Computed values

[r2SCAN shifted to the HSE06 gap] Na2LaAtO6 (R-3): refractive index at long wavelengths = 1.95, electronic permittivity = 3.78, refractive index at 589 nm = 2.02, birefringence at long wavelengths = 0.003, birefringence at 589 nm = 0.002, Abbe number = 13
[r2SCAN+U] V4O5F7 (P1): mean Bader basin volume (V) = 7.0 Å³, mean Bader basin volume (O) = 14.8 Å³, mean Bader basin volume (F) = 13.5 Å³
[r2SCAN+rVV10] Y2N (R-3m): log moment slope with log volume = 1.84, hydrostatic bulk modulus = 81.0 GPa
[r2SCAN meta-GGA] Zr4C3As (P63/mmc): band centre from the Fermi level (filled shells, As 4p) = -3.08 eV